Calculated properties

a-Ru54W36C10, quenched from the melt
functional: GGA-PBEsol
remark: a learned potential made the glass
C–C distance of closest approach: 2.70 Å
separation of the closest C–W pair: 2.01 Å
separation of the closest C–Ru pair: 1.93 Å
W–W distance of closest approach: 2.52 Å
separation of the closest W–Ru pair: 2.39 Å
Ru–Ru distance of closest approach: 2.39 Å

a-W54Si36C10, quenched from the melt
functional: GGA-PBEsol
remark: a learned potential made the glass
C–C distance of closest approach: 2.74 Å
separation of the closest C–Si pair: 1.88 Å
separation of the closest C–W pair: 1.96 Å
Si–Si distance of closest approach: 2.33 Å
separation of the closest Si–W pair: 2.38 Å
W–W distance of closest approach: 2.52 Å